DFT results

crystal, case, theory, remark, lower limit of log10 of the uptake-rate ratio Ru(0001)/SiOCH at 150 °C, lower limit of log10 of the uptake-rate ratio Ru(0001)/SiOCH at 250 °C, lower limit of log10 of the uptake-rate ratio Ru(0001)/SiOCH at 350 °C, "upper bound on log10 of the uptake-rate ratio, Ru(0001) to SiOCH, at 150 °C", "upper bound on log10 of the uptake-rate ratio, Ru(0001) to SiOCH, at 250 °C", "upper bound on log10 of the uptake-rate ratio, Ru(0001) to SiOCH, at 350 °C"
"bare Ru(0001) vs. methylated a-SiO2 as a SiOCH model (2.8 nm⁻² Si-CH3, 1.4 nm⁻² OH)", "initial uptake of tricarbonyl(1,3-cyclohexadiene)ruthenium after the inhibitor acetylacetone (enol) (100 Pa; a layer with a one-molecule gap in each cell wherever it stays), precursor at 10 Pa", transition-state theory on optB88-vdW//r2SCAN+rVV10 (no better than guessing on published processes), "r2SCAN+rVV10 missed its lab check on sticking probabilities; first steps on ideal surfaces, not a film's selectivity; one patch of a glass that a learned potential made; the limits are for a further step that takes 1 s or no time; the slab may have a lower form; this approach missed its lab check on selectivity; uptake on Ru(0001) may be too high", 11.7, 10.7, 10.0, 13.3, 12.6, 11.4